With r²SCAN, we obtain for Nb4AuAl in Cmmm a resistivity times mean free path along worst axis of 17.3 ×10⁻¹⁶ Ω m².

With r²SCAN, we obtain for Sr3Pt2Ge4 in C2/m an interband ε2 (0.5 eV) of 27, an interband ε2 (0.75 eV) of 29, an interband ε2 (1 eV) of 24, an interband ε2 (1.25 eV) of 29, an interband ε2 (1.5 eV) of 18 and an interband ε2 (2 eV) of 12.

Calculations on Sr2(CN2)F2 in P-3m1 with r²SCAN yield a hole mass (in the ab plane) of 12 m_e.

With r²SCAN, we obtain for Mg5Au4Al in P4/mmm a unscreened plasma energy of free electrons of 7.82 eV, a least unscreened plasma energy over polarisations of 7.40 eV, a lowest plasmon of 8.98 eV, a plasmonic quality −ε1/ε2 at 633 nm of 2.3, a sunlight absorbed by an opaque piece of 14 % and a daylight through a 10 nm film of 23 %.

Calculations on LiH3F4 in R-3c with r²SCAN yield a distance to the next valence band of 0.14 eV.

Calculations on LaHfCuAs3 in P21/m with r²SCAN yield an energy of formation of -1.02 eV/atom.

With HSE06, we obtain for C3H2Cl3N3 in P21/c a calculated band gap of 4.65 eV.

With r²SCAN, we obtain for Nb5N6 in P63/mcm an absorption of a small sphere in water (400 to 700 nm) of 15 μm²/μm³ and an absorption of a small sphere in water (700 to 1350 nm) of 4.1 μm²/μm³.